{"formula": "MgVF6", "sg": "C2/m", "xc": "DFT-r2SCAN", "shortest distance from F to its first shell of neighbours [Å]": 1.758, "longest distance from F to its first shell of neighbours [Å]": 1.972}